DFT results

1. In3CsF10 [Pmma]: DFT (r2SCAN) axial strain ε_a (%) at a volume strain of 1% 0.46, per cent change in b-axis length for a unit-cell volume change of 1 per cent 0.12, % change in c per 1% change in cell volume 0.42